First-principles data

Compound & Symmetry & Theory & abs. cross section per particle volume (small sphere in water, 400–700 nm) [μm²/μm³] & abs. cross section per particle volume (small sphere in water, 700–1350 nm) [μm²/μm³] \\
\hline
CaAgZn$_4$ & F$\bar{4}$3m, no. 216 & r2SCAN & 12 & 3.5 \\
YCu$_4$Ga$_8$ & I4/mmm, no. 139 & r2SCAN & 8.4 & 2.7 \\
A15 W$_3$Si & Pm$\bar{3}$n, no. 223 & r2SCAN & 8.2 & 5.6 \\
CeRuAsO & P4/nmm & r2SCAN & 17 & 5.2 \\
MgAu$_2$In & Pm, no. 6 & r2SCAN & 14 & 2.7 \\
Sr2La3Si7 & P-62m & r2SCAN & 16 & 6.0 \\
TiNbZnSn & Pmmm & r2SCAN & 16 & 6.4 \\
CaZnPb & P6$_3$mc, no. 186 & r2SCAN & 9.1 & 2.0 \\
SrPtAs$_2$ & Cmcm, no. 63 & r2SCAN & 22 & 7.1 \\
Ca$_2$In$_7$Sn$_2$ & C2/m, no. 12 & r2SCAN & 10 & 2.2 \\
Ni$_2$Te$_3$ & R$\bar{3}$c, no. 167 & r2SCAN & 19 & 4.8 \\
Sr$_5$Al$_5$Sb & P$\bar{6}$m2, no. 187 & r2SCAN & 16 & 4.1 \\
Y$_5$HfN$_6$ & C2/m, no. 12 & r2SCAN & 4.8 & 26 \\
Zr$_2$Cu$_2$SnSiAs$_2$ & P$\bar{4}$m2, no. 115 & r2SCAN & 12 & 4.5 \\
LaIrIn$_4$ & Cmcm, no. 63 & r2SCAN & 16 & 4.7 \\
Ti$_5$Pd$_5$Cu$_2$ & C2/m, no. 12 & r2SCAN & 13 & 4.6 \\
La4Ni5Cu2 & P2/m & r2SCAN & 14 & 5.3 \\
Sc2HfGa6 & P6/mmm & r2SCAN & 11 & 5.0 \\
CeRu2Ge2 & I4/mmm & r2SCAN & 16 & 6.1 \\
BaRuInP & P4/nmm, no. 129 & r2SCAN+rVV10 & 26 & 6.7 \\
La$_2$ZnO$_2$ & I4/mmm, no. 139 & r2SCAN & 21 & 21 \\
Ca$_2$Pd$_3$AgAl$_4$ & P$\bar{4}$m2, no. 115 & r2SCAN & 34 & 2.8 \\
Nb$_5$Sb$_4$ & I4/m, no. 87 & r2SCAN & 13 & 4.9 \\
LaPt$_3$P & P4mm, no. 99 & r2SCAN & 17 & 5.0 \\